RPBE on r2SCAN geometries predicts that Ru in solid solution in IrSi (Pnma) (rich limits set by the pure elements or spontaneous vacancies, ignoring other compounds) (remark: not checked against measurements) has an equilibrium activation energy of diffusion as an interstitial, from its most stable site (Ir-rich) of 3.53 eV and an equilibrium activation energy of diffusion as an interstitial, from its most stable site (Si-rich) of 4.86 eV.
r2SCAN with HSE06 band edges + a polaron self-interaction correction gives Ba_Sc in cubic Sc2O3 (on the 8a site with 6 O neighbours at a mean 2.12 Å, in the growth that favours it most, with chemical potentials relative to the elements of -4.81 eV for Ba and -8.01 eV for Sc) (remark: not converged with the cell's size; not checked against measurements) a formation energy with Fermi level at valence band top (charge 0) of 3.73 eV.
DFT (r2SCAN) predicts that Sn substitution for W at the (114)[1-10] symmetric tilt GB in C11b-type WSi2 (substituting for W 0.6 Å from the boundary plane, one solute atom per 0.82 nm²) (remark: not checked against measurements) has a segregation energy from a substitutional site in bulk WSi2 (negative if bound) of -2.55 eV.
r2SCAN on PBEsol geometries gives randomly distributed Ga_Al substitutional defects in RuAl (Pm-3m) (6.1 per 100 lattice sites, or 12% of the Al sites) a density of states at the Fermi level of 0.74 states/(eV atom).
HISS gives the (C_Al + V_O) complex in α-Al2O3 (net spin 0 μB at charge +1 and 1 μB at charge 0, in a metastable form at charge 0) (remark: one charge is never the lowest (negative U); from an extrapolated curve; such barriers missed their lab check, and real ones can be far lower) a classical capture barrier from the configuration-coordinate curves (electron capture at charge +1) of 1.00 eV.
collision-limit rate theory on r2SCAN-D4//ωB97X-D3(BJ) gives the gas-phase ligand exchange Co(Me-amd)2 + Zn(C2H5)2 → Co(Me-amd)(C2H5) + Zn(Me-amd)(C2H5) (Me-amd: N,N'-dimethylacetamidinate) (remark: not checked against measurements; no saddle was found, and the real rate may be far lower; a ground state's spin is unsure) a log10 of an upper bound on the rate constant in cm³ molecule⁻¹ s⁻¹ (100 °C, high-pressure limit) of -16.3, a log10 of an upper bound on the rate constant in cm³ molecule⁻¹ s⁻¹ (200 °C, high-pressure limit) of -14.6, a log10 of an upper bound on the rate constant in cm³ molecule⁻¹ s⁻¹ (300 °C, high-pressure limit) of -13.5 and a log10 of an upper bound on the rate constant in cm³ molecule⁻¹ s⁻¹ (400 °C, high-pressure limit) of -12.7.
r2SCAN+rVV10 gives the reaction Ga(C2H5)2* + F* + C2H6(g) → Ga(C2H5)3* + HF(g) at a top Ga atom (originally bonded to 6 F) on GaF3(01-12) at its sixfold site (2.01 nm² cell) (remark: not checked against measurements; a state may be metastable) a reaction energy of the ligand's uptake of 1.25 eV.
optB88-vdW//rev-vdW-DF2 predicts that the reaction Si3H8* → SiH3SiH2SiH2* + H* on Si-terminated MnP-type RhSi(011) (axes b < a < c) precovered with 4.4 CH2CHCH2 per nm² (1.58 nm² cell) (remark: the same calculation in rev-vdW-DF2 missed its lab check on clean surfaces' barriers; the layer rearranges into a higher form than its reference, and a lower one may exist; the clean surface was searched harder than the layer; it binds differently on the clean surface) has an energy of the transition state less that on the clean surface, both relative to the gas of 2.07 eV.